CsYTe3O8 (R-3) by B3LYP -> theoretical lowest direct bandgap 5.13 eV
Mo2BC (Cmcm) by r2SCANh -> orientation-averaged shear modulus G 207 GPa, isotropic modulus of elasticity E 517 GPa, isotropic Poisson ratio ν 0.252, elastic stiffness c11 587 GPa, elastic stiffness c12 220 GPa, elastic stiffness c13 223 GPa; vs experiment: Young's modulus 460 GPa (orthorhombic)
EuF2 (Fm-3m) by PBE+D3 (remark: the same as its TO mode, since it is a metal in this method) -> long-wavelength LO phonon frequency ωLO 169 cm⁻¹; vs experiment: zone-centre LO phonon 347 cm⁻¹ (fluorite, 298 K)
YbIn3 (Pm-3m) by optB86b-vdW -> ΔHf -0.40 eV atom⁻¹